Calculated properties

Compound  Symmetry  System  Method  Remark  Result
Sr-Cu-In compound SrCu$_2$In$_5$  C2/m, no. 12  (001) surface, 8.1 Å film  BEEF-vdW  -  calculated bandgap 0.0 eV
Ba-Ca compound Ba$_8$Ca  I4/mmm, no. 139  (110) surface, 9.0 Å film  HISS  doubtful: it includes the strain energy of another functional's geometry  specific surface energy 0.3 J/m²
CaGaI$_3$ (calcium gallium iodide)  C2/m, no. 12  -  TASK  -  hole eff. mass (directional harmonic avg.) 0.953 mₑ
Ca$_2$PtP (calcium platinum phosphide)  -  film with its surfaces parallel to the (010) planes, about 9 Å thick (on the ordered crystal's own axes), with Ba for the outermost Ca  HISS  -  electron work function 2.5 eV
Mo-Pt-Pd compound MoPt$_6$Pd  P4/mmm, no. 123  neutral Pd on the Mo site (Pd$_{\mathrm{Mo}}$), 32-atom cell, from the pure elements  r2SCAN+SOC  doubtful: it includes the strain energy of another functional's geometry  energy of formation 0.9 eV
GeHf$_2$Sb  P6$_3$/mmc, no. 194  neutral Sb on the Ge site (Sb$_{\mathrm{Ge}}$), 32-atom cell, from the pure elements  PBEsol  -  energy of formation 0.6 eV
Mo-Rh-Co compound Mo$_2$Rh$_3$Co$_3$  P-6m2, no. 187  -  r²SCAN  -  D(E) averaged from about 0.4 eV below to about 0.4 eV above E$_F$ 0.677 states/eV per atom; spin polarization ratio near the Fermi energy -2.00 %; highest spin moment of any atom 1.452 μ_B
Fe-Sn compound Fe$_3$Sn  Pm-3m, no. 221  (111) surface, 6.5 Å film  PBEsol  -  specific surface energy 1.4 J/m²
Mg-La-Ag compound Mg$_5$La$_6$Ag  Cmmm, no. 65  (010) surface, 16.5 Å film  PBEsol  -  electron work function 3.1 eV
Cd3ZnSe2Te2  Pm  Cl substituting for Se (next to 3 Cd and 1 Zn), 1 in 8  HSE06  -  calculated max. energy gap near E$_F$ 1.177 eV; calculated occupied-unoccupied gap 0.000 eV
Ca-La compound CaLa$_5$  P4/mmm, no. 123  (110) surface, 7.7 Å film  r2SCAN+SOC  doubtful  D(E) averaged from about 0.2 eV below to about 0.2 eV above E$_F$ 1.399 states/eV per atom
Ti-W-Al compound Ti$_2$WAl  Fm-3m, no. 225  substitutional Zr impurity at the Ti site (Zr$_{\mathrm{Ti}}$), 1 in 16  HSE06  -  substitution energy 0.5 eV
Y-Ru-Ga compound Y$_3$Ru$_3$Ga$_8$  C2/m, no. 12  neutral Ga on the Ru site (Ga$_{\mathrm{Ru}}$) (6-fold site), 28-atom cell, from the pure elements  PBEsol  -  energy of formation 0.1 eV
PS$_2$Se$_3$Y$_6$  C2/m, no. 12  neutral Se on the S site (Se$_{\mathrm{S}}$), 36-atom cell, from the pure elements  r²SCAN  -  energy of formation 0.6 eV
(11-20) ordered ZnS$_{0.25}$Se$_{0.75}$ surface  P3m1, no. 156  9.8 Å film  PBEsol  -  valence band maximum below the vacuum level 5.8 eV
Ti-Pd-Au compound Ti$_6$PdAu  Pm-3, no. 200  substitutional Li impurity at the Pd site (Li$_{\mathrm{Pd}}$), 1 in 4  HSE06  -  D(E) averaged from about 0.4 eV below to about 0.4 eV above E$_F$ 0.785 states/eV per atom
Ag-Cu-Al compound AgCu$_2$Al$_4$  I4mm, no. 107  (100) surface, 5.5 Å film  v2-sregTM  doubtful: the cells may differ in a second way, such as a distortion that only some of them made, so their differences needn't come from the stated change  electron work function 4.1 eV
trirutile NiO$_6$Ta$_2$  -  substitutional Rh impurity at the Ni site (Rh$_{\mathrm{Ni}}$), 1 in 4  PBEsol+DMFT  -  largest persistent d-electron local moment in the paramagnet 1.871 μ_B; largest instantaneous d-electron local moment 1.912 μ_B
BrHIY  P6$_3$mc, no. 186  2D slab, 1 layer  rVV10  -  cleavage energy 0.3 J/m²
La-In-Sn compound LaIn$_2$Sn  P4/mmm, no. 123  substitutional Sr impurity at the La site (Sr$_{\mathrm{La}}$), 1 in 8  MACE-MPA-0 (machine-learned potential)  -  substitution energy 0.9 eV
NbRu3  I4/mmm  Ir substituting for Ru (site 2 of 2), 1 in 24  PBEsol  -  D(E) averaged from about 0.4 eV below to about 0.4 eV above E$_F$ 1.033 states/eV per atom
Cd-Ti-Al-Ga compound CdTiAlGa  Pmm2, no. 25  -  PBEsol  -  calculated bandgap 0.0 eV
Sr2Sc2O5  C2/m  (010) surface, 8.2 Å film  PBEsol  -  specific surface energy 1.0 J/m²
Cs$_2$MnSnTe$_4$ (cesium manganese tin telluride)  Fddd, no. 70  (001) surface, 19.0 Å film  HSE06  -  calculated bandgap 1.5 eV
KSr$_2$RuO$_5$ (potassium strontium ruthenium oxide)  Immm, no. 71  (010) surface, 9.1 Å film  HSE06  not the ground state  D(E) averaged from about 0.2 eV below to about 0.2 eV above E$_F$ 0.110 states/eV per atom; spin polarization ratio near the Fermi energy 38.29 %; highest spin moment of any atom 1.754 μ_B
Hg$_4$PoTe$_3$  Pm-3m, no. 221  -  HSE06  -  bulk modulus K 53 GPa
IrO2  Pa-3  H substituting for O, 3.12% H  r²SCAN  -  unit-cell edge length a 4.875 Å; mean dopant–neighbour distance over the 3 closest atoms 1.945 Å; relative variation of the volume per atom -0.366 %
Ca-Mg-Ag compound Ca$_3$MgAg$_2$  P4/mmm, no. 123  (101) surface, 10.4 Å film  GAM  -  D(E) averaged from about 0.2 eV below to about 0.2 eV above E$_F$ 0.746 states/eV per atom
Ti-Nb-Ga compound TiNbGa$_6$  P4/mmm, no. 123  neutral Ti on the Ga site (Ti$_{\mathrm{Ga}}$) (next to 8 Ga and 4 Ti), 32-atom cell  r²SCAN  -  D(E) averaged from about 0.4 eV below to about 0.4 eV above E$_F$ 0.293 states/eV per atom
ZrS (zirconium sulfide)  P4/nmm, no. 129  substitutional Br impurity at the S site (Br$_{\mathrm{S}}$), 1 in 16  r²SCAN  -  unit-cell edge length a 3.600 Å; c-axis lattice parameter 5.637 Å; mean dopant–neighbour distance over the 6 closest atoms 2.855 Å; relative variation of the volume per atom 1.494 %
Rh-Pt compound Rh$_7$Pt$_2$  P-31m, no. 162  (10-10) surface, 8.1 Å film  mBEEF  -  D(E) averaged from about 0.2 eV below to about 0.2 eV above E$_F$ 1.645 states/eV per atom
Ru-Ni-Al compound Ru$_3$NiAl$_4$  Pmmm, no. 47  substitutional Co impurity at the Ni site (Co$_{\mathrm{Ni}}$), 25% Co  r²SCAN  -  D(E) averaged from about 0.4 eV below to about 0.4 eV above E$_F$ 0.593 states/eV per atom